DFT results

With hybrid DFT (HSE06), we obtain for O vacancy with 2 added H atoms near the amorphous Hf$_{0.5}$Zr$_{0.5}$O$_2$/amorphous SiO$_2$ interface (1.2 angstroms inside the Hf$_{0.5}$Zr$_{0.5}$O$_2$ (amorphous) from interface 1) (remark: one site in one model; a metastable level; the passivant doesn't stay bonded at the defect; a nearby site is lower; a lower state of another sort isn't counted; its depth differs with its charge; this method missed its lab check) a +4/+3 CTL referenced to the VBM of amorphous Hf$_{0.5}$Zr$_{0.5}$O$_2$ of 4.24 eV.